DFT results

[r2SCAN+rVV10] H-covered Ge(001)-2×1, strained by +1.5% in its plane, reaction H* + H* → H2(g) (recombinative desorption) with one atom from each of two neighbouring top atoms that aren't dimerised (GeH-H and GeH-H), 2.64 nm² cell: change in activation barrier due to zero-point energy = -0.14 eV, change in zero-point energy on reaction to the separated products = -0.13 eV
[r2SCAN+rVV10] Si(001)-(2×1):H surface, apart from the reacting sites, reaction AsH3(g) → AsH2* + H* (dissociative adsorption) at the two atoms of one dimer (bare Ge and bare Ge), A = 2.36 nm² per surface cell: ΔZPE‡ (transition state minus adsorbed state) = -0.09 eV, ZPE(TS) − ZPE(separated reactants) = -0.02 eV, change in the pre-reaction adsorption energy on including ZPE = 0.06 eV, ZPE contribution to the overall reaction energy, from the separated reactants to the product = 0.05 eV
[r2SCAN+rVV10] H-terminated Si(001)-(2×1) under −1.5% biaxial strain, reaction SiCl2(g) + H* → SiHCl2* (insertion in a surface bond) at a surface Si atom, A = 2.29 nm² per surface cell: ΔZPE‡ (transition state minus adsorbed state) = -0.02 eV, ZPE(TS) − ZPE(separated reactants) = -0.01 eV, change in the pre-reaction adsorption energy on including ZPE = 0.02 eV, ZPE contribution to the overall reaction energy, from the separated reactants to the product = 0.07 eV
[r2SCAN+rVV10] a-SiO2 with 4.1 OH/nm², reaction O-SiHCl2* + H2O → O-SiHCl(OH)* + HCl (co-reactant's ligand exchange; following O-H* + SiHCl3 → O-SiHCl2* + HCl; the grafted Si is bonded to one O of the surface), A = 1.45 nm² per surface cell (remark: one patch of a glass that a learned potential made): ΔZPE‡ (transition state minus adsorbed state) = 0.03 eV, ZPE(TS) − ZPE(separated reactants) = 0.12 eV, change in the pre-reaction adsorption energy on including ZPE = 0.10 eV, ZPE contribution to the overall reaction energy, with reactants and products both at infinite separation = -0.02 eV